crystal; symmetry; system; theory; result
Hf2TiSi2; C2/m; -; PBEsol; incompressibility 148 GPa
CrRuIr2; P4/mmm; -; PBEsol; "density of states within about 0.2 eV of the Fermi energy 0.860 states/eV per atom; Fermi-surface average of v_F 5.134 10⁵ m/s; spin polarization near the Fermi level 26.95 %; arithmetic mean of the Voigt and Reuss shear moduli 224.1 GPa; VRH-averaged elastic modulus E 550.8 GPa; elastic tensor component C11 545.7 GPa"
RuGaF6; R-3; -; PBEsol; incompressibility 43 GPa
Y6Ru4ZnCd; P4/mmm; -2.25% strain along [001], no Poisson relaxation; r2SCAN; "density of states within about 0.4 eV of the Fermi energy 0.594 states/eV per atom; uniaxial stress (+ tensile, − compressive) -2.628 GPa"